{"formula": "the gas-phase dissociative electron attachment e⁻ + VOF3 → VF3 + O⁻", "xc": "PBE0-D3(BJ)//ωB97X-D3(BJ)", "remark": "not checked against measurements", "Eth (thermochemical, 0 K) [eV]": 3.94}
{"formula": "the gas-phase dissociative ionization e⁻ + N2H4 → NH2⁺ + NH2 + 2 e⁻", "case": "parent molecule: hydrazine", "xc": "CCSD(T)//ωB97X-D3(BJ)", "Eth (thermochemical, 0 K) [eV]": 13.81}
{"formula": "gas-phase ion-pair process e⁻ + H3PO4 → PO(OH)2⁺ + OH⁻ + e⁻", "case": "parent molecule: phosphoric acid", "xc": "B2GP-PLYP-D3(BJ)//ωB97X-D3(BJ)", "remark": "not checked against measurements", "Eth (thermochemical, 0 K) [eV]": 11.40}
{"formula": "gas-phase dissociative electron attachment e⁻ + PH2(NMe2) → PH(NMe2) + H⁻", "xc": "PBE0-D3(BJ)//ωB97X-D3(BJ)", "remark": "not checked against measurements", "Eth (thermochemical, 0 K) [eV]": 2.40}
{"formula": "gas-phase dissociative ionization e⁻ + Mo(MeCp)(CO) → Mo(MeCp) + CO⁺ + 2 e⁻", "xc": "ωB97M-V//ωB97X-D3(BJ)", "remark": "not checked against measurements; a ground state's spin is unsure", "Eth (thermochemical, 0 K) [eV]": 16.35}
{"formula": "gas-phase dissociative electron attachment e⁻ + InMe(OiPr) → InMe⁻ + OiPr", "xc": "CCSD(T)//ωB97X-D3(BJ)", "remark": "not checked against measurements", "Eth (thermochemical, 0 K) [eV]": 1.82}
{"formula": "gas-phase ion-pair formation e⁻ + Sn(vinyl)4 → Sn(vinyl)3⁺ + C2H3⁻ + e⁻", "xc": "r2SCAN-D4//ωB97X-D3(BJ)", "remark": "not checked against measurements", "Eth (thermochemical, 0 K) [eV]": 8.72}
{"formula": "gas-phase dissociative ionization e⁻ + GeMe3I → GeMe3 + I⁺ + 2 e⁻", "xc": "B2GP-PLYP-D3(BJ)//ωB97X-D3(BJ)", "remark": "not checked against measurements", "Eth (thermochemical, 0 K) [eV]": 13.49}
{"formula": "HfCl3⁻ formation by electron attachment to gas-phase HfFCl3 with loss of a neutral fluorine atom", "xc": "ωB97M-V//ωB97X-D3(BJ)", "remark": "not checked against measurements", "Eth (thermochemical, 0 K) [eV]": 5.52}
{"formula": "process AlH2(NH3)(g) + e⁻ → AlH(NH3)(g) + H⁺(g) + 2e⁻", "xc": "CCSD(T)//ωB97X-D3(BJ)", "remark": "not checked against measurements", "Eth (thermochemical, 0 K) [eV]": 16.10}
{"formula": "the gas-phase dissociative ionization e⁻ + CoF(CO)3 → CoF(CO)2⁺ + CO + 2 e⁻", "xc": "ωB97M-V//ωB97X-D3(BJ)", "remark": "not checked against measurements; far from the other functionals; a ground state's spin is unsure", "Eth (thermochemical, 0 K) [eV]": 9.07}
{"formula": "the gas-phase dissociative ionization e⁻ + Ga(OEt)3 → Ga(OEt)2⁺ + OEt + 2 e⁻", "xc": "r2SCAN-D4//ωB97X-D3(BJ)", "remark": "not checked against measurements; a structure keeps a stray imaginary mode", "Eth (thermochemical, 0 K) [eV]": 10.46}
{"formula": "electron-impact cracking of AlF2I gas to AlFI⁺ + F + 2e⁻", "xc": "PBE0-D3(BJ)//ωB97X-D3(BJ)", "remark": "not checked against measurements", "Eth (thermochemical, 0 K) [eV]": 14.14}
{"formula": "the gas-phase dissociative electron attachment e⁻ + InMe(OMe)2 → In(OMe)2 + CH3⁻", "xc": "CCSD(T)//ωB97X-D3(BJ)", "remark": "not checked against measurements", "Eth (thermochemical, 0 K) [eV]": 2.61}
{"formula": "gas-phase dissociative ionization e⁻ + RhCp(CO)(NCMe) → RhCp(NCMe)⁺ + CO + 2 e⁻", "case": "NCMe: acetonitrile", "xc": "PBE0-D3(BJ)//ωB97X-D3(BJ)", "remark": "not checked against measurements", "Eth (thermochemical, 0 K) [eV]": 7.85}
{"formula": "gas-phase dissociative ionization e⁻ + Ta(OMe)5 → Ta(OMe)4⁺ + OCH3 + 2 e⁻", "xc": "PBE0-D3(BJ)//ωB97X-D3(BJ)", "remark": "not checked against measurements", "Eth (thermochemical, 0 K) [eV]": 8.71}
{"formula": "polar dissociation of an isolated HCOCl molecule to ClCO⁺ and H⁻ by electron impact", "xc": "B2GP-PLYP-D3(BJ)//ωB97X-D3(BJ)", "remark": "not checked against measurements", "Eth (thermochemical, 0 K) [eV]": 11.57}
{"formula": "gas-phase dissociative electron attachment e⁻ + i-Si4H10 → Si(SiH3)3 + H⁻", "xc": "ωB97M-V//ωB97X-D3(BJ)", "remark": "not checked against measurements", "Eth (thermochemical, 0 K) [eV]": 2.83}
{"formula": "gas-phase ion-pair formation e⁻ + GeCl2(OiPr) → GeCl(OiPr)⁺ + Cl⁻ + e⁻", "xc": "B2GP-PLYP-D3(BJ)//ωB97X-D3(BJ)", "remark": "not checked against measurements", "Eth (thermochemical, 0 K) [eV]": 7.66}
{"formula": "reaction Al(O2CH)3(g) + e⁻ → Al(O2CH)2⁺(g) + O2CH(g) + 2e⁻", "xc": "ωB97M-V//ωB97X-D3(BJ)", "remark": "not checked against measurements", "Eth (thermochemical, 0 K) [eV]": 12.12}
{"formula": "reaction Mo(NH2)(g) + e⁻ → Mo⁺(g) + NH2⁻(g) + e⁻", "xc": "ωB97M-V//ωB97X-D3(BJ)", "remark": "not checked against measurements; a structure keeps a stray imaginary mode", "Eth (thermochemical, 0 K) [eV]": 9.00}
{"formula": "the gas-phase dissociative ionization e⁻ + SiCl3I → SiCl3⁺ + I + 2 e⁻", "xc": "B2GP-PLYP-D3(BJ)//ωB97X-D3(BJ)", "remark": "not checked against measurements", "Eth (thermochemical, 0 K) [eV]": 10.91}
{"formula": "gas-phase dissociative electron attachment e⁻ + AuMe(C2H4) → Au(C2H4)⁻ (as loosely held pieces) + CH3", "xc": "r2SCAN-D4//ωB97X-D3(BJ)", "remark": "not checked against measurements", "Eth (thermochemical, 0 K) [eV]": 1.53}
{"formula": "the gas-phase dissociative electron attachment e⁻ + CF3COMe → CF3⁻ + CH3CO", "case": "parent molecule: 1,1,1-trifluoroacetone", "xc": "PBE0-D3(BJ)//ωB97X-D3(BJ)", "remark": "not checked against measurements", "Eth (thermochemical, 0 K) [eV]": 1.95}
{"formula": "the gas-phase dissociative electron attachment e⁻ + In(C5Me5)Me2 → InMe2⁻ + C5Me5", "xc": "B2GP-PLYP-D3(BJ)//ωB97X-D3(BJ)", "remark": "not checked against measurements", "Eth (thermochemical, 0 K) [eV]": 1.24}
{"formula": "gas-phase dissociative electron attachment e⁻ + GeMeI → GeI + CH3⁻", "xc": "r2SCAN-D4//ωB97X-D3(BJ)", "remark": "not checked against measurements", "Eth (thermochemical, 0 K) [eV]": 2.55}
{"formula": "polar dissociation of an isolated AlHCl2 molecule to AlCl2⁺ and H⁻ by electron impact", "xc": "B2GP-PLYP-D3(BJ)//ωB97X-D3(BJ)", "remark": "not checked against measurements", "Eth (thermochemical, 0 K) [eV]": 10.78}
{"formula": "electron-impact cracking of Sn(O)H gas to SnO⁺ + H + 2e⁻", "xc": "B2GP-PLYP-D3(BJ)//ωB97X-D3(BJ)", "remark": "not checked against measurements", "Eth (thermochemical, 0 K) [eV]": 10.14}
{"formula": "gas-phase dissociative electron attachment e⁻ + SH(OiPr) → SH + OiPr⁻", "xc": "ωB97M-V//ωB97X-D3(BJ)", "remark": "not checked against measurements", "Eth (thermochemical, 0 K) [eV]": 0.90}
{"formula": "gas-phase dissociative electron attachment e⁻ + GaMe2(NEtMe) → GaMe2 + NEtMe⁻", "xc": "B2GP-PLYP-D3(BJ)//ωB97X-D3(BJ)", "remark": "not checked against measurements", "Eth (thermochemical, 0 K) [eV]": 2.89}
{"formula": "gas-phase dissociative ionization e⁻ + SiH(OEt) → Si(OEt)⁺ + H + 2 e⁻", "xc": "r2SCAN-D4//ωB97X-D3(BJ)", "remark": "not checked against measurements", "Eth (thermochemical, 0 K) [eV]": 9.27}
{"formula": "polar dissociation of an isolated HfCl3(NCO) molecule to HfCl2(NCO)⁺ and Cl⁻ by electron impact", "xc": "B2GP-PLYP-D3(BJ)//ωB97X-D3(BJ)", "remark": "not checked against measurements", "Eth (thermochemical, 0 K) [eV]": 9.33}